DFT results

Task: estimate the r2SCAN meta-GGA result for TiIrO4 [Cmmm].
Answer: reflectance at 450 nm 30 %, reflectance at 550 nm 29 %, reflectance at 633 nm 25 % and reflectance at 650 nm 24 %

Task: estimate the r2SCAN meta-GGA result for GaTi4N2S [P-6m2].
Answer: unscreened Drude plasma frequency ħω_p 3.78 eV, unscreened plasma energy (minimum over polarisation directions) 2.48 eV, ħω of the lowest plasmon 16.42 eV, Q_LSP (−ε′/ε″) at 633 nm 0.02, percentage of solar radiation absorbed by an opaque slab 43 % and daylight transmittance of a 10 nm film 24 %

Task: estimate the r2SCAN+rVV10 result for C34H30N4O2 [P-1].
Answer: oxygen electric field gradient (V_zz) 14.3 ×10²¹ V/m², EFG asymmetry parameter η at the O site 0.58, size of the O NMR quadrupolar coupling C_Q 8.84 MHz and frequency of the uppermost O NQR line 2.51 MHz

Task: estimate the r2SCAN+U result for MgInVO4 [P41].
Answer: J_s 0.28 T

Task: estimate the r2SCAN meta-GGA result for Pt2FeGa [P4/mmm].
Answer: partial DOS of Pt 5d states at E_F per eV and Pt atom 0.26, partial DOS of Fe 3d states at E_F per eV and Fe atom 1.01, partial DOS of Ga 4s states at E_F per eV and Ga atom 0.11 and partial DOS of Ga 4p states at E_F per eV and Ga atom 0.15

Task: estimate the r2SCAN meta-GGA result for Pt6AgIn8 [R-3].
Answer: NN Pt–In separation 2.71 Å and NN Pt–Ag separation 2.87 Å

Q: What does r2SCAN meta-GGA give for La3Pd7Au2 [R-3m]?
A: The n(Au 5d) per atom summed over filled states is 9.6 and the occupied Au 5d band center relative to the Fermi level is -4.82 eV.

Q: What does r2SCAN+rVV10 give for InSbF4 [P21/c]?
A: The C11 is 33.4 GPa, the C12 is 18.4 GPa, the C13 is 18.0 GPa, the C22 is 42.2 GPa, the C23 is 7.9 GPa and the C33 is 18.5 GPa.